Relaxed structures from a DFT study of the reaction CH3OH* → CH3O* + H* on Mo(321) precovered with 6.3 I per nm²

They can include metastable forms and reference structures, such as a clean host or a free molecule. Learned potentials proposed many of the starting structures, and made any amorphous part.

A slab (I7Mo66), relaxed in rev-vdW-DF2 with the first 30 atoms held:
73
Lattice="9.9571 0 0 -1.9914 11.1768 0 0 0 25" pbc="T T F"
Mo 0 0 6
Mo 7.966 1.863 6
Mo 5.974 3.726 6
Mo 3.983 5.588 6
Mo 1.991 7.451 6
Mo 0 9.314 6
Mo 2.987 0.532 6.841
Mo 0.996 2.395 6.841
Mo 8.961 4.258 6.841
Mo 6.97 6.121 6.841
Mo 4.978 7.983 6.841
Mo 2.987 9.846 6.841
Mo 5.974 1.065 7.683
Mo 3.983 2.927 7.683
Mo 1.991 4.79 7.683
Mo 0 6.653 7.683
Mo 7.966 8.516 7.683
Mo 5.974 10.379 7.683
Mo 8.961 1.597 8.525
Mo 6.97 3.46 8.525
Mo 4.978 5.322 8.525
Mo 2.987 7.185 8.525
Mo 0.996 9.048 8.525
Mo -0.996 10.911 8.525
Mo 3.983 0.266 9.366
Mo 1.991 2.129 9.366
Mo 0 3.992 9.366
Mo 7.966 5.854 9.366
Mo 5.974 7.717 9.366
Mo 3.983 9.58 9.366
Mo 6.982 0.803 10.206
Mo 5.011 2.661 10.215
Mo 3.021 4.517 10.223
Mo 1.017 6.376 10.203
Mo -0.98 8.249 10.215
Mo 6.982 10.11 10.221
Mo 0.038 1.298 11.04
Mo 0.045 10.611 11.048
Mo 8.013 3.169 11.082
Mo 6.028 5.051 11.057
Mo 4.026 6.917 11.063
Mo 2.025 8.76 11.059
Mo 3.003 1.837 11.891
Mo 1.016 3.706 11.899
Mo -0.963 5.58 11.873
Mo 7.002 7.439 11.89
Mo 4.982 9.312 11.91
Mo 3.007 11.17 11.904
Mo 6.029 2.382 12.746
Mo 4.008 4.213 12.705
Mo 2.004 6.085 12.747
Mo 0.033 7.947 12.744
Mo 7.982 9.779 12.748
Mo 8.005 0.487 12.761
Mo 1.024 1.015 13.458
Mo 9.051 2.965 13.481
Mo 6.961 4.835 13.502
Mo 4.97 6.65 13.471
Mo 2.998 8.576 13.543
Mo 0.978 10.335 13.497
Mo 3.969 1.597 14.288
Mo 1.987 3.441 14.266
Mo -0.07 5.376 14.309
Mo 8 7.109 14.287
Mo 5.974 9.03 14.344
Mo 3.897 10.946 14.302
I 3.126 5.744 15.456
I 8.353 0.419 15.592
I 5.904 3.225 15.626
I 2.226 0.229 16.04
I 3.447 9.203 16.403
I 0.098 3.746 16.543
I 7.291 7.917 16.76
